DFT results

At the ωB97M-V//ωB97X-D3(BJ) level, electron-induced dipolar dissociation (DD) of an isolated GeF molecule into Ge⁺ and F⁻ (remark: not checked against measurements) shows a 0 K thermochemical threshold energy of 9.60 eV.

At the LAK on r2SCAN geometries level, an O atom (bonded to 3 In and 1 Zn; 2.92 Å from the defect) at interstitial H (charge -1; as a hydroxyl; nearest metals In at 2.3 Å, In at 2.5 Å, Zn at 2.5 Å, In at 2.6 Å and In at 2.8 Å) in amorphous mixed oxide of indium, gallium and zinc in the atomic proportions 4:2:3 (remark: such values missed their lab check; a learned potential made the glass; metals trap two of the electrons, and in HSE06 such forms are almost never as stable as charge +1) shows a ¹⁷O quadrupolar coupling constant C_Q of 1.79 MHz.

According to PBEsol on r2SCAN geometries, one impact of a neutral 8 eV He atom on bare W(100) (incident along the normal, on a line that passes 1.86 Å from W at the top and 1.99 Å from W at the top, slab at 0 K, at the moment of the greatest force on the projectile) (remark: not checked against measurements; one trajectory, not a mean) has a potential energy with respect to the substrate at rest and the projectile at infinite separation of 6.11 eV.

According to a collision-limit estimate on ωB97M-V//PBE0-D3(BJ) with Lindemann falloff, the gas-phase reaction Al(N(CH3)2)2I → Al(N(CH3)2)(CH3N)I + CH3 (remark: not checked against measurements) has a log10 of the upper-bound first-order rate constant (s⁻¹) at 300 °C under 100 Pa of N2 of -13.1.